Calculated properties

## CsBeBN2 (P1), (100) surface
r2SCAN+rVV10 results
surface energy: 0.4 J/m²

## rutile GeO$_2$(100) surface
r2SCAN+rVV10 results
surface energy: 1.5 J/m²

## tetragonal Ni$_2$CaB$_2$(001) surface (No. 139), NSP calculation
DFT-r2SCAN results
surface energy: 1.4 J/m²

## B2 GaRh(110) surface (No. 221)
DFT-r2SCAN results
surface energy: 1.3 J/m²

## hexagonal YLiSi(11$\bar{2}$1) surface (No. 189)
r2SCAN+rVV10 results
surface energy: 1.3 J/m²

## hexagonal MgO(10$\bar{1}$0) surface (No. 194)
DFT-r2SCAN results
surface energy: 1.7 J/m²
experiment: MgO (Fm-3m): mean surface energy = 1 J/m² (298 K)

## Heusler GaZrNi$_2$(111) surface (No. 225), NSP calculation
DFT-r2SCAN results
surface energy: 2.0 J/m²

## Pd3Pb2Te2 (Pmmn), (001) surface
DFT-r2SCAN results
surface energy: 0.1 J/m²